DFT results

Task: estimate the r²SCAN+rVV10 result for vacancy-compensated Sr-doped HfO2 (monoclinic, P21/c) with 3.12% Sr on cation sites and 1.56% vacancies on O sites (clamped to the polar phase's (001) plane at +1% biaxial strain, in its own lowest orientation, one quasi-random Hf31SrO63 cell).
Answer: effective coordination number around Sr 5.7, average first-shell bond length of Sr 2.399 angstrom, effective coordination number around Hf 6.6, average first-shell bond length of Hf 2.131 angstrom, effective coordination number around O 3.4 and average first-shell bond length of O 2.133 angstrom